Computed values

rhombohedral PbKF3 (R3c) by G0W0 with spin-orbit coupling => calculated band gap 6.7 eV
cubic Ru3CeC (Pm-3m) by DFT (r2SCAN) => net moment 0.0 μB/atom
PbBi2S4 (R-3m) by DFT (r2SCAN) => electronic permittivity 10.96, lowest optical vibration 29 cm⁻¹, highest vibration at Γ, with the longitudinal shift 256 cm⁻¹
BaTa2O6 (P4/mmm) by a symmetry test for piezoelectricity => size of the longitudinal piezoelectric coefficient d along c 0.0 pC/N, largest coupling of a longitudinal thickness vibration 0.0 %, largest longitudinal piezoelectric strain coefficient 0.0 pC/N, largest longitudinal piezoelectric stress coefficient 0.00 C/m², largest transverse coefficient e31,f of a clamped film 0.00 C/m², largest longitudinal piezoelectric voltage coefficient 0 mV m/N
W2ReSi2 (P4/mbm) by DFT (r2SCAN) => density 14.44 g/cm³, energy above competing phases 297 meV/atom, cohesive energy 6.52 eV/atom, states at Fermi level 0.53 per eV per atom
cubic RaPoO3 (Pm-3m) by r2SCAN+rVV10 => energy of formation -2.0 eV/atom
orthorhombic SnKSeCl (Pmn21) by evGW0 => calculated band gap 1.9 eV
T2-Al2MgC2 by r2SCAN+rVV10 => energy of formation -0.2 eV/atom
half-Heusler MgPdSb (F-43m) by DFT (r2SCAN) => volume 21 Å³/atom
rhombohedral Ag3Cs3Sb2 (R-3m), temperature: 600, carriers: holes, doping: 19 by derived from strained cells' stresses (r2SCAN+rVV10) => speed of longitudinal sound 2.3 km/s
orthorhombic BiLiSe2 (Fdd2) by r2SCAN+D4 => depth of the polar well 0.5 meV per atom, barrier to reversing the polarisation 0.5 meV per atom
K2SnGeH6 (Pm) by r2SCAN+rVV10 => density 2.65 g/cm³, energy above competing phases 25 meV/atom, cohesive energy 2.49 eV/atom
trigonal PtZnTeO6 (P312) by hybrid DFT (HSE06) => energy of formation -0.9 eV/atom
rhombohedral ThBa2TeO6 (R-3) by DFT (r2SCAN) => volume 17 Å³/atom
tetragonal BeZnI4 (I-4), temperature: 300, bands: hse06, carriers: holes, doping: 19 by phonons at Γ and the response to a field (r2SCAN+rVV10) => static permittivity, as AMSET was given it 5.9, polar phonon's effective energy 24 meV
orthorhombic SiS2 (Ibam) by r2SCAN+rVV10 => density-of-states mass of the electrons 1.47 mₑ, electron mass in the lightest direction 0.72 mₑ, electron mass in the heaviest direction 1.33 mₑ, electrons' distance to the next band at their edge 1.21 eV, density-of-states mass of the holes 3.13 mₑ, hole mass in the lightest direction 1.19 mₑ